RbKCl4 in P-1 by hybrid DFT (HSE06) (remark: doubtful: it includes the strain energy of another functional's geometry) => energy of mixing from KCl2 and RbCl2 in the C2/m structure 3.982 meV/atom